Calculated properties

- bare β-Ga2O3(010), surface Ga atom (bonded to 5 O; 1.7 Å below the adsorbate-free surface's top heavy atom) beside reacted B2H6 (split into B2H5 (on O) and H (on Ga)), coverage 0.73 per nm²: r²SCAN+rVV10 (remark: the surface is metastable, as it has a lower form; other products may be lower) Ga-O bond length (min) 1.86 angstrom, d_max(Ga–O) 2.09 angstrom